Calculated properties

According to r2SCAN+D3(BJ), a sheet of SnCdSe2 (uniaxially strained by +3% along a shortest lattice vector) has an orientationally averaged effective hole mass (harmonic average) of 0.705 m₀, an E_strain of 4.245 meV per atom and a σ2D (uniaxial, tensile positive) of 0.814 N/m.